Simulation summary

HSE06+D3(BJ) predicts that a two-dimensional structure of ordered HfS0.5Se1.5 in P21/m (1-layer) has an ionization potential (IP) of 6.25 eV.
LDA gives BaRhBiO6(11-20) surface in P312 (5.4 Å thin film) an ionization potential (IP) of 6.03 eV.
HISS gives FrTlCl3(110) surface in Fm-3m (15.6 Å thin film) an ionization potential (IP) of 7.01 eV.
HSE06 gives a film, in (100) orientation, of ordered Hg0.5Zn0.5Se (thickness ≈ 11 Å, indexed as {10-10} in the underlying hexagonal cell, S substituted for the outermost Se) an ionization potential (IP) of 6.23 eV.
MVS predicts that the (100) surface of NdOBr in P4/nmm (4.0 Å film) has an ionization potential (IP) of 6.24 eV.
HSEsol predicts that the (101) surface of Zn2GeTe4 in I-42m (5.3 Å film) has an ionization potential (IP) of 5.83 eV.
r2SCAN+D4 gives the (110) surface of BeCN2 in I-42d (10.9 Å film) an ionization potential (IP) of 6.82 eV.
HSE06 gives ScAlTa2O8(010) surface in Cmmm (10.1 Å thin film) an ionization potential (IP) of 8.02 eV.
HSE06 gives Cs2TeCl4Br2(100) surface in I4/mmm (11.3 Å thin film) an ionization potential (IP) of 6.76 eV.
HSE06 predicts that the (110) surface of RbPS3 in Immm (10.7 Å film) has an ionization potential (IP) of 5.90 eV.
r2SCAN+SOC gives YScAl2N4(11-20) surface in R3m (4.7 Å thin film) an ionization potential (IP) of 3.82 eV.
HSE06 gives Se substituting for S in a sheet of ZrS2 (2.08% Se) an ionization potential (IP) of 7.08 eV.